[PBE] Nb2CN (P4/mmm), +4.5% shear strain between [001] and [110]: average Fermi velocity = 7.535 10⁵ m/s, energy difference ΔE with respect to the unstrained lattice = 9.472 meV per atom, σ_shear = 6.169 GPa
[WC] VTiSi2 (Cmmm) (remark: doubtful): average Fermi velocity = 3.249 10⁵ m/s
[optB88-vdW] PtCoO2 (R-3m), -1.5% biaxial strain in the (0001) plane: average Fermi velocity = 5.708 10⁵ m/s
[r2SCAN+rVV10] ZrAl2Pb (Pmm2) (remark: doubtful): average Fermi velocity = 5.043 10⁵ m/s
[PBEsol] SnZnPF (P4/mmm) (remark: doubtful): average Fermi velocity = 8.730 10⁵ m/s
[r²SCAN] Ni2NH (P-4m2), at 16 GPa: average Fermi velocity = 1.847 10⁵ m/s
[r²SCAN] In3La (Pm-3m) (remark: doubtful): average Fermi velocity = 5.782 10⁵ m/s
[LDA (VWN)] TiS2 (P-3m1), +1.2% biaxial strain in the (0001) plane: average Fermi velocity = 3.281 10⁵ m/s
[PBE] PdIn3 (Pm-3m), on the lattice of PdCd3: average Fermi velocity = 11.39 10⁵ m/s
[PBEsol] AgCuGa (R3m): average Fermi velocity = 10.21 10⁵ m/s
[WC] Sb (Pm-3m): average Fermi velocity = 16.18 10⁵ m/s
[PBEsol] FeCoPtNi (Pmmm), +1.6% uniaxial strain along [001] (remark: doubtful): average Fermi velocity = 3.420 10⁵ m/s, uniaxial normal stress (compression negative) = 3.683 GPa
[LDA] TiGe (P63/mmc) (remark: doubtful): average Fermi velocity = 3.263 10⁵ m/s
[PBE] WAl2 (Fm-3m): average Fermi velocity = 3.762 10⁵ m/s
[r²SCAN] BaHfZn2 (P4/mmm), +2% uniaxial strain along [110] (remark: doubtful): average Fermi velocity = 4.620 10⁵ m/s, energy difference ΔE with respect to the unstrained lattice = 2.715 meV per atom
[LAK] HfN (P63/mmc), +2.4% uniaxial strain along [0001] (remark: doubtful): average Fermi velocity = 5.129 10⁵ m/s